First-principles data

r2SCAN+rVV10 run on Co(0001) (clean surface), surface Co atom (bonded to H and 9 Co; level with the adsorbate-free surface's top heavy atom; one of 2 alike) beside the adsorbed product of the step EtSH → SEt* + H* (EtSH dissociates at a bond to H), areal coverage of 1.19 per square nanometer (remark: the product may have lower forms) finished: bond length Co-H = 1.74 Å, shortest bond length Co-Co = 2.41 Å, longest bond length Co-Co = 2.48 Å